Computed values

r2SCAN+rVV10 gives a surface N atom (bonded to H and 2 Si; 0.3 Å below the adsorbate-free surface's top heavy atom) beside reacted C2H6 (split into C2H5 (on Si) and H (on N)) on bare β-Si3N4(0001) (coverage 0.67 per nm²) (remark: the surface is metastable, as it has a lower form; other products may be lower) a N-H bond distance of 1.02 Å, a smallest bonded N–Si distance of 1.67 Å and a N-Si bond length (max) of 1.76 Å.